First-principles data

[r2SCAN with HSE06 band edges] Nb3Sn on Si(110) (remark: this method failed its lab check): Schottky barrier to the conduction band = 0.25 eV, Schottky barrier to the valence band = 0.87 eV
[r2SCAN with HSE06 band edges] FeSn on Si(110) (remark: this method failed its lab check): Schottky barrier to the conduction band = 0.41 eV, Schottky barrier to the valence band = 0.71 eV
[r2SCAN+rVV10 with HSE06 band edges] ScSi (010)/CuAlTe2 (110) interface (remark: this method failed a lab check: a barrier's change between two metals on one substrate): Schottky barrier to the conduction band = 1.38 eV, Schottky barrier to the valence band = 0.73 eV
[r2SCAN with HSE06 band edges] TaS2/ZnO (0001) interface (remark: this method failed its lab check): Schottky barrier to the conduction band = -0.42 eV, Schottky barrier to the valence band = 2.92 eV
[DFT (r2SCAN)] As substituting for Si at the IrSi(001)/Si(111) interface, 1.3×10¹⁴ cm⁻² (remark: an idealized interface; this method failed its lab check): electron SBH = 0.12 eV, SBH for holes = 0.66 eV
[r2SCAN+rVV10 with HSE06 band edges] HfSi (001)/hexagonal CdS (11-20) interface (remark: this method failed a lab check: a barrier's change between two metals on one substrate): Schottky barrier to the conduction band = 0.26 eV, Schottky barrier to the valence band = 1.94 eV
[r2SCAN+rVV10 with HSE06 band edges] Mo2GaC (0001)/GeAsSe (001) interface (remark: this method failed a lab check: a barrier's change between two metals on one substrate): Schottky barrier to the conduction band = 1.28 eV, Schottky barrier to the valence band = 1.00 eV
[r2SCAN with hybrid band edges] amorphous Ta2O5 on GaP (remark: a learned potential made the glass; this method failed its lab check): conduction-band offset ΔE_c (insulator minus the semiconductor) = 0.711 eV, valence-band offset ΔE_v (barrier for holes from the semiconductor into the insulator) = 2.731 eV
[r2SCAN+rVV10 with HSE06 band edges] Ba (110)/AlN (10−10) interface: Schottky barrier to the conduction band = 2.44 eV
[r2SCAN+rVV10 with HSE06 band edges] Pnma NiSi(011) on Pnnm RuAs2(010) (remark: this method failed a lab check: a barrier's change between two metals on one substrate): Schottky barrier to the conduction band = 0.02 eV, Schottky barrier to the valence band = 0.98 eV
[r2SCAN+rVV10 with HSE06 band edges] Hf3Ge (100)/CaMoO4 (001) interface (remark: this method failed a lab check: a barrier's change between two metals on one substrate): Schottky barrier to the conduction band = 0.32 eV, Schottky barrier to the valence band = 4.50 eV
[r2SCAN+rVV10 with HSE06 band edges] R-3m Sb(0001) on R-3m Ba3Nb2O8(0001) (remark: this method failed a lab check: a barrier's change between two metals on one substrate): Schottky barrier to the conduction band = 4.80 eV, Schottky barrier to the valence band = 1.39 eV
[r2SCAN+rVV10 with HSE06 band edges] monolayer PdS2 on Pt(110) (remark: the sheet didn't stay whole; this method failed a lab check: a barrier's change between two contacts, against spectra): Schottky barrier to the conduction band = 0.858 eV, Schottky barrier to the valence band = 1.379 eV
[r2SCAN with HSE06 band edges] ZrGe2/GaN (000-1) interface (remark: this method failed its lab check): Schottky barrier to the conduction band = 1.32 eV, Schottky barrier to the valence band = 1.83 eV
[r2SCAN+rVV10 with HSE06 band edges] ZrTe2 (0001)/SrCO3 (001) interface (remark: this method failed a lab check: a barrier's change between two metals on one substrate): Schottky barrier to the conduction band = 5.15 eV, Schottky barrier to the valence band = 1.25 eV
[r2SCAN+rVV10 with HSE06 band edges] TaIr3 (111)/ZnPdF6 (01-12) interface (remark: this method failed a lab check: a barrier's change between two metals on one substrate): Schottky barrier to the conduction band = 0.55 eV, Schottky barrier to the valence band = 3.35 eV